Calculated properties

[DFT (r2SCAN)] hafnon (hafnium(IV) silicate), (110) surface, d_slab = 4.6 Å: ionization energy = 8.18 eV
[DFT (r2SCAN)] WSTe, 2D form: ionization energy = 5.12 eV
[PBEsol+D3(BJ)] GaSeF [Pnnm], 2D form, thickness of 2 layers: ionization energy = 7.68 eV
[DFT (r2SCAN)] CdS [Pmmn], (010) surface, 12.7 Å film: ionization energy = 6.21 eV; vs experiment: CdS (P63mc): ionisation energy 7.21 eV
[hybrid DFT (HSE06)] (0001) In2Te surface [P-3m1], d_slab = 5.5 Å: ionization energy = 4.46 eV
[DFT (r2SCAN)] Ag2SiAs2 [I-42d], (110) surface, 12.0 Å film: ionization energy = 5.19 eV
[TASK] Rb2UO4 [I4/mmm], (100) surface, 4.3 Å film: ionization energy = 3.53 eV
[DFT (r2SCAN)] (110) AgAsO3 surface [C2/m], d_slab = 16.3 Å: ionization energy = 6.29 eV
[DFT (r2SCAN)] Ga4AlAsSb4 [Cm], (010) surface, 8.5 Å film: ionization energy = 4.91 eV
[optB86b-vdW] Bi2Sb2S3Te3, sheet: ionization energy = 5.26 eV
[DFT (r2SCAN)] Cs5AgBr4 [I4/mmm], (110) surface, 10.8 Å film: ionization energy = 3.62 eV
[DFT-PBEsol] (100) Pb3SSeTe surface [C2/m], d_slab = 13.0 Å: ionization energy = 4.42 eV
[HSE12] K2UO4 (potassium monouranate) [I4/mmm], (001) surface, d_slab = 19.8 Å: ionization energy = 5.14 eV
[DFT (r2SCAN)] Sr3Pd2As3 [Cmcm], (110) surface, 8.1 Å film: ionization energy = 3.23 eV
[hybrid DFT (HSE06)] Cd3SnSe4 [I-42m], (100) surface, 12.5 Å film: ionization energy = 5.71 eV
[hybrid DFT (HSE06)] LiCeCu2P2, (11-20) slab, ~8 Å thick, outermost Ce replaced by La: ionization energy = 3.47 eV